Simulation summary

ScBr3/Al(CH3)2Cl/H2 thermal ALD of Al3Sc (dosed in that order) on Al/Sc-terminated Al3Sc(111), doses: 10 Pa for 2 s then 100 Pa for 10 s then 100 Pa for 10 s, with 5 s purges
functional: a mean-field microkinetic model on RPBE//rev-vdW-DF2 (worse than guessing on published processes)
remark: this model missed its lab check; saturation is unsure, as dense layers rebuild the surface; the cycles deposit an excess of the co-reactant's metal, off the film's composition, with solid C favoured; the amount may depend on the film's assumed reach
net growth per cycle (GPC) of Al at 400 °C: 84 atoms/nm²
net growth per cycle (GPC) of Sc at 400 °C: 3.8 atoms/nm²

thermal ALD of RuAl on Al-terminated RuAl(100) from Ru(chd)(CO)3, then AlCl3, then H2, doses: 10 Pa for 2 s then 100 Pa for 10 s then 100 Pa for 10 s, with 5 s purges, chd: 1,3-cyclohexadiene
functional: a mean-field microkinetic model on r2SCAN+rVV10//rev-vdW-DF2 (worse than guessing on published processes)
remark: this model missed its lab check; growth from the precursor alone may be false; the model has no sink for the precursor's carbon, so any that stays limits growth; no growth of RuAl, with solid C favoured; that may be false, as this functional puts deposition too far uphill
net growth per cycle (GPC) of Al at 100 °C: 0.00 atoms/nm²
net growth per cycle (GPC) of Ru at 100 °C: 0.00 atoms/nm²
net growth per cycle (GPC) of Al at 200 °C: 0.00 atoms/nm²
net growth per cycle (GPC) of Ru at 200 °C: 0.00 atoms/nm²

thermal ALD of Al3Ta on Al-terminated Al3Ta(110) from TaBr5, then Al(CH3)2Cl, then H2, doses: 10 Pa for 2 s then 100 Pa for 10 s then 100 Pa for 10 s, with 5 s purges
functional: a mean-field microkinetic model on RPBE//rev-vdW-DF2 (worse than guessing on published processes)
remark: this model missed its lab check; saturation is unsure, as dense layers rebuild the surface; no growth of Al3Ta, with solid TaC favoured; that may be false, as this functional puts deposition too far uphill
net growth per cycle (GPC) of Al at 100 °C: 0.00 atoms/nm²
net growth per cycle (GPC) of Ta at 100 °C: 0.00 atoms/nm²

thermal ALD of NiAl on Al/Ni-terminated NiAl(110) from Ni(EtCp)2, then Al(CH3)3, then H2, doses: 10 Pa for 2 s then 100 Pa for 10 s then 100 Pa for 10 s, with 5 s purges
functional: a mean-field microkinetic model on r2SCAN+rVV10//rev-vdW-DF2 (worse than guessing on published processes)
remark: this model missed its lab check; growth from the precursor alone may be false; the model has no sink for the precursor's carbon, so any that stays limits growth; self-limited growth, off the film's composition, with solid Al4C3 favoured
net growth per cycle (GPC) of Al at 300 °C: 1.7 atoms/nm²
net growth per cycle (GPC) of Ni at 300 °C: 0.40 atoms/nm²